First-principles data

LaSH (100) surface (#129), 8.1 Å film
functional: r2SCAN+SOC
ionization potential: 4.3 eV